First-principles data

We ran r2SCAN+rVV10 on rescaled r2SCAN geometries on the point defect H_i in tantalum nitride (Ta4N3) (space group I4/mmm) (at 1 bar H2, assuming no compound formation) (remark: not checked against measurements) and found that its common logarithm of the equilibrium H-to-host atom ratio in solid solution at 100 °C is -2.6, its common logarithm of the equilibrium H-to-host atom ratio in solid solution at 400 °C is -3.2 and its common logarithm of the equilibrium H-to-host atom ratio in solid solution at 800 °C is -3.4.